When Pca21 HfO2 with N replacing 1.56% of the anions and H replacing 1.56% of the anions (stress-free Hf32O62NH supercell, uniform ferroelectric switching through the tetragonal phase) is calculated with DFT (r2SCAN) (remark: not checked against measurements), the polarisation switching barrier is 81.3 meV per formula unit, the energy of the switched state relative to the initial state, with the dopant sites unchanged is 3.1 meV per formula unit and the Psp (half the switching charge along c) is 51.0 μC cm⁻².
When polar orthorhombic (Pca21) Hf0.5Zr0.5O2 with Sr on 3.12% of the cation sites and compensating vacancies on 1.56% of the O sites ((111) film at 0% biaxial strain, one quasi-random Zr16Hf15SrO63 cell, uniform polarization reversal through the tetragonal structure) is calculated with DFT-PBEsol (remark: not checked against measurements), the polarisation switching barrier is 54.5 meV per formula unit, the energy of the switched state relative to the initial state, with the dopant sites unchanged is 26.8 meV per formula unit and the Psp (half the switching charge along c) is 49.4 μC cm⁻².